DFT results

amorphous oxide with a metal composition of In:Ga:Zn = 1:1:2, O atom (bonded to 1 In, 1 Ga and 1 Zn; 3.80 Å from the defect) at interstitial H (charge +1; as a hydroxyl; nearest metals Zn at 2.4 Å, In at 2.6 Å, In at 2.7 Å, Zn at 2.9 Å and Zn at 3.0 Å)
functional: LAK on r2SCAN geometries
remark: such values missed their lab check; a learned potential made the glass
quadrupole coupling C_Q of ¹⁷O: 3.09 MHz

cubic MgZn₇Se₈ (F4̄3m), substitutional K impurity at the Zn site, an ordered alloy, on the 4b site with 4 Se neighbours at a mean 2.47 Å
functional: DD-RSH-CAM
distance from the K atom to its nearest neighbour, Se (charge +1): 2.89 Å
displacement of the K atom from the lattice site (charge +1): 1.80 Å
distance from the K atom to its nearest neighbour, Se (charge 0): 2.86 Å
displacement of the K atom from the lattice site (charge 0): 0.70 Å
distance from the K atom to its nearest neighbour, Se (charge -1): 2.88 Å
displacement of the K atom from the lattice site (charge -1): 0.20 Å

layered hexagonal phase of AlN containing strontium at 8.33% and germanium at 8.33% of the cation sites, constrained to stay flat, fully relaxed, single Al40Sr4Ge4N48 SQS
functional: HSE06 on r2SCAN+rVV10 geometries
remark: not checked against measurements
energy relative to the wurtzite phase: 318.1 meV per formula unit

bare Au(100) surface, recoil ejection of Au from the surface, outermost Au pushed directly away from the surface along its normal, 8 Au-Au bonds holding it, 1.35 nm² cell at 0 K
functional: r²SCAN
remark: this method missed its lab check on differences between elements' cohesive energies
frozen-atom removal energy (to take neutral Au far away with every atom frozen): 3.95 eV

Rh(CH3)(PF3)2 adsorbed on Rh(100)
functional: optB88-vdW//rev-vdW-DF2
remark: the same calculation in rev-vdW-DF2 missed its lab check; a bond is so stretched that an adsorbate may be little more than its pieces
formation energy (against Rh(s), CH4(g), HF(g), PH3(g) and H2(g)): -5.42 eV

pristine Ru(0001), Hf atom (bonded to 4 N, and to 2 Ru of the surface) of intact adsorbed Hf(NEt2)4, adsorption density 0.63 nm⁻²
functional: RPBE ΔSCF on r2SCAN+rVV10 geometries
remark: its lab check passed, but had no case like this; its calibration, in a metal, may not carry over; less sure for a transition metal in a compound
core-level Hf 4f7/2 binding energy (from the Fermi level, calibrated to one measured line): 15.17 eV

clean (001) surface of monoclinic HfO2, ordered monolayer of the phosphonic acid C11H26NO3P (R-PO(OH)2 → RPO3H* + H*, R = 11-aminoundecyl, H* on a surface anion), molecules packed at 2.53 per nm², 2 to a cell
functional: r2SCAN+rVV10 on rev-vdW-DF2 geometries
remark: this kind of calculation missed its lab check; such changes were mostly too negative; the surface may rebuild to a lower form; protons moved, so the layer isn't quite the equation's product; includes a rearrangement of the surface
change in work function on coating (the step in the vacuum level, with no band bending): -1.88 eV

hexagonal wurtzite AlN(0001) slab between the Ti-terminated (111) surfaces of two TiN electrodes shorted together, 8 cation planes thick, rock-salt TiN strained to fit the film, abrupt single-domain model, with 1 N added for each outermost cation at its top interface, polarized toward the top interface
functional: RPBE on r2SCAN+rVV10 geometries
remark: not checked against measurements; sensitive to spin in the reference capacitor
shift of the top interface's electron barrier from the stoichiometric interface's: 0.57 eV

Cu (No. 225), cleavage through a sheet of Sn on Cu sites in the (111) plane, 1 Sn per 9 primitive in-plane unit cells (planar density 2.01 × 10¹⁴ cm⁻²), electrically neutral cell, fracture plane between layers initially 2.06 Å apart
functional: r2SCAN+rVV10 on r2SCAN geometries
remark: not checked against measurements
relaxed work of separation (both faces together): 3.22 J/m²

α-Al2O3 (R-3c), C on Al's site next to C on Al's site, charge +3, spin 1/2, about C1 symmetry, nucleus: O with 4 Al at 1.87 to 2.05 Å, 2.47 Å from the atom with the most spin
functional: DD-PBE0 on HSE06 geometries
isotropic ¹⁷O hyperfine coupling a: -19.7 MHz
axial ¹⁷O hyperfine coupling b (A∥ = a + 2b): -19.8 MHz
quadrupole coupling eQVzz/h of ¹⁷O: 0.84 MHz
net spin on the atom (in its Voronoi cell): 0.110 electrons

H-terminated Ge(111) (one H per surface Ge atom), etch step (*Ge)SiCl3 + H2O(g) → *GeH + SiCl3(OH)(g) (H2O breaking the last Si-Ge back bond), A_cell = 1.25 nm²
functional: r2SCAN+rVV10
remark: its k-points omit Γ, so the gap may be too wide
computed gap of the thin slab with its surface states (before the step): 1.49 eV
computed gap of the thin slab with its surface states (at the transition state): 1.47 eV
computed gap of the thin slab with its surface states (after the step, with any gaseous product gone): 1.49 eV

4H-SiC (P63mc), Ca on Si's site, 4H polytype, charge +1, spin 3/2, on the quasi-cubic site of Si, about Cs symmetry, nucleus: C with 4 Si at 1.87 to 1.90 Å, 2.79 Å from the atom with the most spin, mean of 3 alike
functional: DD-PBE0 on HSE06 geometries
remark: a state with opposed spins is lower; the ground state is unsure
isotropic ¹³C hyperfine coupling a: 4.84 MHz
axial ¹³C hyperfine coupling b (A∥ = a + 2b): 2.02 MHz
net spin on the atom (in its Voronoi cell): 0.054 electrons

amorphous Ga-Zn oxide (Ga:Zn = 5:1), O atom (bonded to 2 Ga and 1 Zn; 3.58 Å from the defect) at interstitial H (charge +1; as a hydroxyl; nearest metals Ga at 2.3 Å, Ga at 2.8 Å, Ga at 2.9 Å, Zn at 2.9 Å and Ga at 3.1 Å)
functional: HSE06 on r2SCAN geometries
remark: such values missed their lab check; a learned potential made the glass
quadrupole coupling C_Q of ¹⁷O: 5.59 MHz

amorphous InGaO_x (In/Ga = 2/1), O atom (bonded to 3 In; 2.94 Å from the defect) at an O vacancy (charge 0; the missing O was bonded to 2 In and 1 Ga; nearest metals In at 1.6 Å, Ga at 1.7 Å, In at 2.6 Å, In at 3.3 Å and In at 3.6 Å)
functional: LAK on r2SCAN geometries
remark: such values missed their lab check; a learned potential made the glass
quadrupole coupling C_Q of ¹⁷O: 5.16 MHz

α-cristobalite SiO2(101) surface with 4.9 single silanol groups per nm², gain peak (mostly the symmetric C-H stretch of CH3 bonded to N) in the infrared difference spectrum (after less before, reacting groups only, field normal to the surface, 20 cm-1 line width) of the step O-HfCl3* + Me2NNH2 → O-HfCl2(NHNMe2)* + HCl (earlier: HfCl4 binds at O-H and loses Cl as HCl), 1.6 nm² per periodic cell
functional: r2SCAN+rVV10
remark: not checked against measurements; the product may have lower forms
infrared intensity gained (per cell, as that of one line of the same height): 33 km/mol

amorphous InGaO_x (In/Ga = 3/1), O atom (bonded to 3 In; 3.54 Å from the defect) at an O vacancy holding one H (charge +1; as H on metal; the missing O was bonded to 3 In and 1 Ga; nearest metals In at 2.1 Å, Ga at 2.2 Å, In at 2.2 Å, In at 2.5 Å and In at 3.4 Å)
functional: LAK on r2SCAN geometries
remark: such values missed their lab check; a learned potential made the glass
quadrupole coupling C_Q of ¹⁷O: 3.84 MHz